With HSE06 on r2SCAN geometries, we obtain for a Ga atom (bonded to 4 O; 3.64 Å from the defect) at an O vacancy holding one H (charge +1; as H on metal; the missing O was bonded to 1 In and 2 Ga; nearest metals Ga at 1.6 Å, Ga at 2.0 Å, In at 2.5 Å, Ga at 3.3 Å and Ga at 3.6 Å) in a-In-Ga-O (cation ratio In:Ga = 1:5) (remark: such values missed their lab check; a learned potential made the glass; the sign means little, as η is near 1) a quadrupole coupling C_Q of ⁷¹Ga of -11.6 MHz.